Calculated properties

At the r2SCAN level, alumina (space group Pna2_1, #33) shows a net magnetization of 0.00 μ_B/atom.
According to r²SCAN+rVV10, Hg8Cd3AuTe8S4 (space group Cm, #8) has a net magnetization of 0.00 μ_B/atom.
At the r2SCAN level, Y15CoO16(O2)8 (space group Cm) (remark: the magnetic order is undecided) shows a net magnetization of 0.08 μ_B/atom.
According to r²SCAN+rVV10, BiScTeO6 (space group P-31c, #163) has a net magnetization of 0.00 μ_B/atom.